With HISS, we obtain for the (0 0 1) facet of MgNb<sub>2</sub>S<sub>4</sub> in Pnnm (film thickness 5.0 Å) a computed minimum direct energy gap of 0.803 eV.

With PBEsol+D3, we obtain for a sheet of LiCN4H2O in P-1 (1 layer) a computed minimum direct energy gap of 4.538 eV.